Calculated properties

GeSi₅C₅Sn (space group Pm), Bi incorporated on the Sn sublattice (Bi_{Sn}), 1 out of 4 / AM05 / D(E) averaged from about 0.4 eV below to about 0.4 eV above E_F 0.117 states/eV per atom
VAuAg₂S₄ (space group I-42m), neutral Au vacancy (Vac_{Au}), supercell of 32 atoms / MS0 / D(E) averaged from about 0.4 eV below to about 0.4 eV above E_F 0.305 states/eV per atom
Hg₅Mg₂Te₇ (space group Cm), neutral Mg vacancy (V_{Mg}) (site 2 of 2), 42-atom supercell, referenced to the pure elements / DFT-PBEsol (remark: doubtful) / defect formation enthalpy ΔH_f 3.36 eV
AgCd2AlTe4 (space group I-42m), Bi substituting for Te, 1 in 16 / r²SCAN+D3(BJ) / total spin magnetic moment of the cell 1 Bohr magnetons / maximum local spin moment 0.241 Bohr magnetons